When the zirconium–carbon complex (Zr<sub>Al</sub>–C<sub>N</sub>) in wurtzite AlN (space group P6<sub>3</sub>mc, no. 186) (charge +1, spin 1/2, about C3v symmetry, nucleus: Al with 4 N at 1.89 Å, 4.26 Å from the atom with the most spin, mean of 6 alike) is calculated with DD-PBE0 on HSE06 geometries (remark: the isotropic part lacks core polarization), the isotropic component of the aluminum-27 hyperfine interaction is 0.18 MHz and the ²⁷Al dipolar hyperfine coupling b (A<sub>∥</sub> = a<sub>iso</sub> + 2b) is 0.54 MHz.
We ran HSE06 hybrid DFT on Mn on Al's site in α-Al2O3 (space group R-3c) (charge +1, spin 3/2, about C3 symmetry, nucleus: Al with 6 O at 1.83 to 2.02 Å, 2.66 Å from the atom with the most spin) (remark: the isotropic part lacks core polarization) and found that its isotropic component of the aluminum-27 hyperfine interaction is 1.92 MHz and its ²⁷Al dipolar hyperfine coupling b (A<sub>∥</sub> = a<sub>iso</sub> + 2b) is 1.07 MHz.